Calculated properties

crystal & symmetry & case & method & remark & result \\
\hline
AlTa & Cmcm & - & r2SCAN & without LO-TO splitting & highest zone-center phonon 410 cm⁻¹ \\
Ta$_{2}$Mo$_{2}$C$_{3}$ & C2/m & - & HSE06 & - & density of states within about 0.2 eV of the Fermi level 0.302 states/eV per atom \\
AgTaCl6 & R-3 & at 0.5 GPa & PBEsol+SOC & - & calculated band gap 1.93 eV \\
AlTiRu & I4mm & under +6.75% shear between [110] and [001] & HSE06 & - & density of states within about 0.2 eV of the Fermi level 0.160 states/eV per atom; spin polarisation near the Fermi level 92.20 %; largest spin moment on one atom 0.671 μB \\
ScInZnSe3 & Cmcm & - & MACE-MPA-0 (machine-learned potential) & - & formation energy -1.00 eV per atom \\
Pt$_{3}$TeS$_{4}$Se & R3 & - & optB88-vdW & doubtful: the gap is so narrow that the bands may be crossed or inverted & calculated band gap 0.13 eV \\
Y3N2 & P-3m1 & - & r2SCAN+SOC & - & volume 18.4 Å³ per atom \\
tetragonal YMnIr2Al & I-4m2 & - & r2SCAN & not the ground state & formation energy -0.76 eV per atom \\
AgAuCuLa & R3m & - & SevenNet-l3i5 (machine-learned potential) & - & volume 21.9 Å³ per atom \\
two-layer pseudowollastonite (calcium metasilicate) & - & ε$_{biax}$ = +1% in the (001) plane & GW (G₀W₀@r2SCAN) & - & calculated band gap 7.40 eV \\
Zr$_{2}$S$_{2}$SeTe & P3m1 & - & r2SCAN+rVV10 & - & lowest optical phonon at the zone centre (negative if imaginary) 25.09 cm⁻¹ \\
Co$_{2}$CdO$_{3}$ & P3m1 & - & r2SCAN & not the ground state & formation energy -1.06 eV per atom \\
Hg2STe & P3m1 & - & r2SCAN & - & volume 30.6 Å³ per atom \\
Ni$_{9}$PtMn$_{2}$ & P$\bar{3}$m1 & - & HSE06 & - & density of states within about 0.4 eV of the Fermi level 0.319 states/eV per atom; spin polarisation near the Fermi level -42.65 %; largest spin moment on one atom 4.092 μB \\
In$_{2}$AgAuO$_{4}$ & P$\bar{6}$m2 & P = 4 GPa & PBEsol & without LO-TO splitting & highest zone-center phonon 669 cm⁻¹ \\
Cu$_{3}$Ag$_{2}$KP$_{2}$ & R$\bar{3}$m & - & PET-OMAD-S (machine-learned potential) & - & elastic constant C44 18.78 GPa; Poisson's ratio (Hill average) 0.228; longitudinal speed of sound in a polycrystal 3.188 km/s; transverse speed of sound in a polycrystal 1.893 km/s; elastic Debye temperature 235.5 K \\
PtMg & P4/mmm & - & HSE06 & - & lowest optical phonon at the zone centre (negative if imaginary) 240.7 cm⁻¹ \\
Zn$_{4}$Hg$_{2}$S$_{5}$Se & R3m & - & r2SCAN+D3(BJ)+SOC & - & electron effective mass 0.13 electron masses \\
TiW & P4$_{2}$/mmc & - & r2SCAN & - & density of states within about 0.2 eV of the Fermi level 0.947 states/eV per atom \\
Rb3Al2GaBi3H3 & R3 & - & HSE06 & - & formation energy -0.32 eV per atom \\
Au$_{5}$Cr & Cmmm & ε$_{biax}$ = -0.75% in the (001) plane & HSEsol & - & calculated band gap 0.00 eV \\
ScYO$_{4}$ & Cm & ε$_{biax}$ = +2% in the (010) plane & r2SCAN & - & volume 11.9 Å³ per atom \\
GaAgY$_{2}$ & P4/mmm & - & MACE-MPA-0 (machine-learned potential) & - & elastic constant C44 38.08 GPa; Poisson's ratio (Hill average) 0.303; longitudinal speed of sound in a polycrystal 4.147 km/s; transverse speed of sound in a polycrystal 2.205 km/s; elastic Debye temperature 255.6 K \\
MgNbTi$_{2}$ & P4/mmm & lattice fixed to that of Ti$_{2}$NbIn & r2SCAN & - & mean distance to the nearest neighbour 2.828 Å; mean distance from the Mg site to its 14 nearest neighbours 3.129 Å \\